Calculated properties

pristine Ta(110), surface Ta atom (bonded to 10 Ta, and to As of the adsorbate; level with the adsorbate-free surface's top heavy atom) beside reacted AsH3 (split into As (on Ta) and 3 × H (on Ta)), coverage 0.81 per nm² | r2SCAN+rVV10 (remark: other products may be lower) | shortest Ta–Ta bond length 2.76 Å | upper end of the Ta–Ta bond-length range 3.54 Å | d(Ta–As_ads) 2.54 Å